DFT results

## Fr₂AsOClF₄ [I4mm]
DFT-HSE06 results
remark: doubtful: it includes the strain energy of another functional's geometry
energy of mixing from Fr2AsOF5 and Fr2AsOCl5 in the I4mm structure: 27.18 meV/atom